Relaxed structures from a DFT study of the gas-phase abstraction Ni(tmeda)Cl2 + F → Ni(CH3N(CH2)CH2CH2N(CH3)CH3)Cl2 + HF; tmeda: tetramethylethylenediamine

They can include metastable forms and fragments. Learned potentials proposed many of the starting structures.

The products' complex (6 C, 2 Cl, 1 F, 16 H, 2 N and 1 Ni atoms, doublet), relaxed in ωB97X-D3(BJ):
28
pbc="F F F"
Ni 1.6 0.144 0.524
C 1.199 0.557 -2.231
H 0.628 0.778 -3.151
H 1.976 1.323 -2.103
H 1.682 -0.425 -2.315
N 0.311 0.569 -1.05
C -0.317 1.899 -0.936
H -0.961 2.095 -1.812
H 0.471 2.659 -0.88
H -0.91 1.98 -0.018
C -0.699 -0.496 -1.185
H -1.385 -0.257 -2.019
H -0.164 -1.423 -1.437
C -1.524 -0.721 0.086
H -2.313 -1.455 -0.133
H -2.017 0.208 0.407
N -0.719 -1.221 1.188
C -0.479 -2.654 1.241
H 0.096 -2.892 2.144
H 0.111 -2.988 0.373
H -1.445 -3.18 1.273
C 0.085 -0.343 1.832
H -0.328 0.662 1.967
H 0.384 2.753 1.998
H 0.655 -0.753 2.672
Cl 2.165 2.12 1.394
Cl 2.447 -1.814 -0.038
F -0.546 2.875 2.209

The reactants' complex (6 C, 2 Cl, 1 F, 16 H, 2 N and 1 Ni atoms, doublet), relaxed in ωB97X-D3(BJ):
28
pbc="F F F"
Ni 1.224 0.456 0.731
C 1.425 -0.196 -2.175
H 1.009 -0.197 -3.199
H 2.372 0.358 -2.159
H 1.625 -1.223 -1.847
N 0.487 0.451 -1.242
C 0.26 1.847 -1.665
H 1.204 2.398 -1.581
H -0.102 1.865 -2.709
H -0.465 2.329 -1.001
C -0.786 -0.291 -1.156
H -1.473 0.014 -1.965
H -0.569 -1.358 -1.297
C -1.432 -0.059 0.201
H -1.625 1.01 0.353
H -2.387 -0.607 0.278
N -0.508 -0.497 1.277
C -0.949 0.031 2.587
H -0.97 1.124 2.548
H -1.947 -0.371 2.836
H -0.232 -0.292 3.355
C -0.488 -1.971 1.366
H 0.203 -2.278 2.158
H -1.506 -2.332 1.594
H -0.132 -2.418 0.433
Cl 2.396 -1.362 0.783
Cl 3.017 1.586 0.355
F 0.348 1.984 1.141
